{"compound": "bare TiN(100) surface", "system": "reaction [C4H9S]* + InCp → C5H5* + [C4H9S]In (InCp = (cyclopentadienyl)indium) at a full inhibitor layer of butanethiol (bound by BuSH → C4H9S* + ½ H2; 5.6 per nm²), slab cell with a surface area of 1.78 nm²", "method": "r2SCAN+rVV10", "remark": "not checked against measurements; from a constrained structure, not a true saddle; the reference layer relaxed to a lower form", "transition-state energy relative to the separated reactants [eV]": 3.33, "energy barrier with respect to the adsorbed state [eV]": 3.60}
{"compound": "clean Ru(0001) surface", "system": "reaction Ru(acac)3 → C15H20O6Ru* + H* (by C-H scission; Ru(acac)3 = tris(acetylacetonato)ruthenium) at a full inhibitor layer of acetic acid (bound by AcOH → C2H3O2* + ½ H2; 7.6 per nm²), less one molecule per cell,, slab cell with a surface area of 1.57 nm²", "method": "r2SCAN+rVV10", "remark": "not checked against measurements", "transition-state energy relative to the separated reactants [eV]": 0.27, "energy barrier with respect to the adsorbed state [eV]": 1.39, "ΔE‡ shift of the TS level by the inhibitor (inhibited − uninhibited, best site on each) [eV]": 3.89, "adsorbed-product state energy with respect to the isolated reactants [eV]": -0.28}
{"compound": "amorphous SiO2 with 4.1 OH per nm²", "system": "reaction O-H* + MoO2Cl2 → O-MoO2Cl* + HCl at a full inhibitor layer of phenol (bound by phenol + OH* → C6H5O* + H2O; 4.1 per nm²), less one molecule per cell,, 1.45 nm² cell", "method": "optB88-vdW//r2SCAN+rVV10", "remark": "not checked against measurements; one patch of a glass that a learned potential made; the slab has a lower form", "transition-state energy relative to the separated reactants [eV]": 0.87, "energy barrier with respect to the adsorbed state [eV]": 1.53, "adsorbed-product state energy with respect to the isolated reactants [eV]": 0.70, "reaction energy between isolated reactants and isolated products [eV]": 0.28}
{"compound": "clean W(110) surface", "system": "reaction Hf(NMe2)4 → C8H23HfN4* + H* (by C-H scission; Hf(NMe2)4 = tetrakis(dimethylamido)hafnium) at a full inhibitor layer of imidazole (bound by imidazole → C3H3N2* + ½ H2; 6.1 per nm²), less one molecule per cell,, slab cell with a surface area of 1.48 nm²", "method": "r2SCAN+rVV10", "remark": "not checked against measurements; the inhibitors move aside, over an unknown barrier", "transition-state energy relative to the separated reactants [eV]": 0.56, "energy barrier with respect to the adsorbed state [eV]": 1.77, "ΔE‡ shift of the TS level by the inhibitor (inhibited − uninhibited, best site on each) [eV]": 4.18}
{"compound": "bare Cu(111)", "system": "reaction Hf(NMe2)4 → C8H23HfN4* + H* (by C-H scission; Hf(NMe2)4 = tetrakis(dimethylamido)hafnium) at a full inhibitor layer of butanoic acid (bound by nPrCOOH → C4H7O2* + ½ H2; 6.1 per nm²), less one molecule per cell,, 1.48 nm² cell", "method": "rev-vdW-DF2//r2SCAN+rVV10", "remark": "not checked against measurements; an unconfirmed saddle; the inhibitors move aside, over an unknown barrier", "transition-state energy relative to the separated reactants [eV]": 2.02, "energy barrier with respect to the adsorbed state [eV]": 2.54}